DFT results

We ran SevenNet-l3i5 (machine-learned potential) on CaSnC2O6 (R-3) (+3% biaxial strain in the (0001) plane) and found that its strain energy E_s is 7.291 meV per atom and its average in-plane stress (tensile positive) is 2.889 GPa.
We ran MACE-MPA-0+D3(BJ) (machine-learned potential) on Ga2AlB2N5 (Imm2) (+5.4% shear strain between [010] and [001]) and found that its strain energy E_s is 14.80 meV per atom and its shear stress τ is 10.09 GPa.
We ran SevenNet-l3i5 (machine-learned potential) on BaSr2AlO4F (I4/mcm) (-1.6% biaxial strain in the (110) plane) and found that its strain energy E_s is 4.622 meV per atom and its average in-plane stress (tensile positive) is -3.099 GPa.
When HfPdCu (I4mm) (-0.5% biaxial strain in the (110) plane) is calculated with SevenNet-l3i5 (machine-learned potential), the strain energy E_s is 0.715 meV per atom and the average in-plane stress (tensile positive) is -1.462 GPa.
We ran SevenNet-0 (machine-learned potential) on H-phase Ti2AlC (-2% uniaxial strain along [1-100]) and found that its strain energy E_s is 3.068 meV per atom and its axial stress under uniaxial loading (tensile positive) is -3.466 GPa.
When WCrSi4C6 (P3m1) (+2.4% biaxial strain in the (0001) plane) is calculated with DFT (PBEsol) (remark: doubtful), the strain energy E_s is 18.58 meV per atom.
We ran DFT (PBEsol) on α-AgSbS2 (C2/c) (+2.4% biaxial strain in the (100) plane, other dimensions held) and found that its strain energy E_s is 5.797 meV per atom and its average in-plane stress (tensile positive) is 1.673 GPa.
We ran DFT (PBEsol) on Pb4Ge3Sn (Cmm2) (+2% biaxial strain in the (100) plane) (remark: doubtful) and found that its strain energy E_s is 4.031 meV per atom.
When rhombohedral BiAlO3 (R3c) (+1% biaxial strain in the (10-10) plane) is calculated with DFT (r2SCAN), the strain energy E_s is 1.473 meV per atom and the average in-plane stress (tensile positive) is 2.438 GPa.
We ran DFT (r2SCAN) on the La-Au-Al compound La2Au6Al (P-3m1) (+1.6% uniaxial strain along [0001], other dimensions held) (remark: doubtful) and found that its strain energy E_s is 2.465 meV per atom.
When indium disilicate (C2/m) (+2% uniaxial strain along [001], other dimensions held) is calculated with MACE-MPA-0 (machine-learned potential), the strain energy E_s is 3.024 meV per atom and the axial stress under uniaxial loading (tensile positive) is 3.875 GPa.
When the francium bismuth antimonide Fr9Bi2Sb (Immm) (-2.25% biaxial strain in the (010) plane) is calculated with PET-MAD-S 1.6 (machine-learned potential) (remark: doubtful: it relaxed to a cell whose proportions differ from the given one's by over 8%), the strain energy E_s is 4.588 meV per atom and the average in-plane stress (tensile positive) is -0.543 GPa.
We ran PET-OMat-S (machine-learned potential) on the iron indium antimonide Fe6InSb (P4/mmm) (+3.6% biaxial strain in the (001) plane) and found that its strain energy E_s is 10.73 meV per atom and its average in-plane stress (tensile positive) is 2.553 GPa.
When the Ta-Ti-Nb-Pd compound TaTiNb5Pd (Immm) (+2.4% uniaxial strain along [100], other dimensions held) is calculated with PET-MAD-S 1.6 (machine-learned potential), the strain energy E_s is 5.752 meV per atom and the axial stress under uniaxial loading (tensile positive) is 4.327 GPa.
We ran TM on HgTa2O6 (P42/mnm) (+3% biaxial strain in the (001) plane, other dimensions held) and found that its strain energy E_s is 25.17 meV per atom and its average in-plane stress (tensile positive) is 10.16 GPa.
We ran r2SCAN+D3(BJ) on C5H13N3O3 (P-1) (+1% biaxial strain in the (001) plane) and found that its strain energy E_s is 0.246 meV per atom and its average in-plane stress (tensile positive) is 0.450 GPa.